Crystal & Space group & Theory & Energy width ΔE of the hyperbolic window [eV] & avg. Im ε$_{inter}$ for λ from 800 to 2500 nm \\
\hline
Sc6Ni5Pt & Cmmm & r²SCAN & 0.00 & 12 \\
intermetallic VW$_{2}$Mo & Immm & r²SCAN & 0.00 & 35 \\